DFT results

compound  case  theory  remark  result
clean Si₀.₅Ge₀.₅(001)-(2×1) with ain-plane = a_Si (ε = −2.0%)  reaction SiH3CH3(g) → SiH2CH3* + H* (dissociative adsorption; SiH2CH3 goes to the Si atom and H to the Ge atom) at the two atoms of one dimer (bare Si and bare Ge), 2.36 nm² surface cell  transition-state theory on r²SCAN+rVV10  this method missed its lab check on barriers; one random arrangement of the alloy  log10 of the rate of crossing the barrier in s⁻¹ (from the gas at 1 Torr, per free site, 400 °C) 1.5; log10 of the rate of crossing the barrier in s⁻¹ (from the gas at 1 Torr, per free site, 600 °C) 1.6; log10 of the rate of crossing the barrier in s⁻¹ (from the gas at 1 Torr, per free site, 800 °C) 1.8; log10 of the rate of crossing the barrier in s⁻¹ (from the gas at 1 Torr, per free site, 1000 °C) 1.9; log10 of the rate constant of crossing the barrier in s⁻¹ (from the adsorbed state, 400 °C) 8.5; log10 of the rate constant of crossing the barrier in s⁻¹ (from the adsorbed state, 600 °C) 9.3
thermal ALD cycle RhH(PF₃)₄/purge/O₃/purge/H₂/purge for Rh growth on Rh(111)  doses: 10 Pa for 2 s then 100 Pa for 10 s then 100 Pa for 10 s, with 5 s purges  a mean-field microkinetic model on rev-vdW-DF2 (worse than guessing on published processes)  this model missed its lab check; no growth of Rh; that may be false, as this functional puts deposition too far uphill; the precursor alone deposits more if its residues can form a compound; a gap in growth may be false, as a full layer can jam in the model  net Rh growth per cycle (300 °C) 0.018 atoms/nm²